- Mg1 Pb2 Tl1 Y2 in Immm: r2SCAN meta-GGA average volume per atom 27.3 Å3/atom
- Hf1 Sc2 Se4 in C2/m: DFT (PBEsol) average volume per atom 21.4 Å3/atom
- Be2 F3 O3 V1 in C2: r2SCAN meta-GGA average volume per atom 13.1 Å3/atom
- Na1 O6 S2 Tl1 in R3m: r2SCAN meta-GGA average volume per atom 16.6 Å3/atom